DFT results

Task: estimate the r2SCANh result for rhombohedral BPS3 (R3, No. 146).
Answer: average volume per atom 20 A^3/atom

Q: What does r2SCAN+U give for triclinic Ni4MnO8 (P1, No. 1)?
A: The volumetric mass density is 5.21 g cm⁻³ and the decomposition energy (negative if stable) is 110 meV/atom.

Q: What does DFT-r2SCAN give for orthorhombic Y6NiGaGe (Immm, No. 71)?
A: The volumetric mass density is 5.25 g cm⁻³, the decomposition energy (negative if stable) is 43 meV/atom, the cohesive energy of the solid is 4.51 eV per atom and the N(E_F) is 0.86 per eV per atom.

Q: What does DFT-r2SCAN give for tetragonal Fr2NbOF5 (I4mm, No. 107)?
A: The electronic part of the relative permittivity at the r²SCAN level is 2.30.